First-principles data

At the SevenNet-l3i5+D3(BJ) (machine-learned potential) level, Sc2YLaO6 (#155) shows a mean atomic volume of 12.9 Å³ per atom.
At the vdW-DF level, β′-ZnCu shows a calculated band-gap energy of 0.00 eV. In the lab, ZnCu (Pm-3m) shows a band gap of 0 eV (metallic, no gap).